formula & symmetry & system & functional & remark & formation energy with the Fermi level at midgap [eV] \\
\hline
orthorhombic Sc$_2$S$_3$ & Fddd & S vacancy (V$_{\mathrm{S}}$), Wyckoff position 16e (0.37, 0.12, 0.12), at the chemical potential limit most favorable to the defect & r²SCAN with HSE06 band edges & further charges may be stable & 0.72 \\
hexagonal La$_3$CuGeSe$_7$ & P6$_3$ & Ge vacancy (V$_{\mathrm{Ge}}$), optimal growth conditions for forming the defect & r²SCAN+rVV10 with HSE06 band edges & - & 2.17 \\
monoclinic ordered ZnGeAs$_{1.5}$P$_{0.5}$ & C2 & O-for-P substitution (O$_{\mathrm{P}}$), optimal growth conditions for forming the defect & r²SCAN with HSE06 band edges & - & 1.89 \\
orthorhombic Na$_2$AuSb & Cmcm & Eu-for-Na substitution (Eu$_{\mathrm{Na}}$), optimal growth conditions for forming the defect & r²SCAN+rVV10 with HSE06 band edges & further charges may be stable & 0.29 \\
LiMg2RuH7 & P63/mmc & H vacancy, site 2c at 1/3 2/3 0.25, in equilibrium with the phases into which the crystal would decompose & r²SCAN with HSE06 band edges & further charges may be stable & -0.22 \\
Ba2In5P5 & Pnma & Se on P's site, site 4c at 0.38 0.25 0.51, in the growth that favours it most & r²SCAN+rVV10 with HSE06 band edges & - & 1.06 \\
cubic CsK$_2$Sb & - & K vacancy (V$_{\mathrm{K}}$), optimal growth conditions for forming the defect & r²SCAN+rVV10 with HSE06 band edges & further charges may be stable & -0.17 \\
monoclinic Ag$_2$CdGeTeSe$_3$ & Cm & N-for-Te substitution (N$_{\mathrm{Te}}$), optimal growth conditions for forming the defect & r²SCAN+rVV10 with HSE06 band edges & - & 3.03 \\
rock-salt CdS & Fm-3m & interstitial S, in the growth that favours it most & r²SCAN with HSE06 band edges & further charges may be stable & 1.36 \\
rhombohedral CdSnF$_6$ & R$\bar{3}$ & F vacancy (V$_{\mathrm{F}}$), optimal growth conditions for forming the defect & r²SCAN with HSE06 band edges & - & -0.10 \\
rhombohedral Na$_3$Ag$_3$W$_2$O$_6$F$_6$ & R$\bar{3}$ & N-for-O substitution (N$_{\mathrm{O}}$), chemical potential limit: equilibrium with host decomposition phases & r²SCAN with HSE06 band edges & - & 3.73 \\
cubic BN & - & H in an interstitial position (H$_{\mathrm{i}}$), optimal growth conditions for forming the defect & r²SCAN with HSE06 band edges & - & 4.92 \\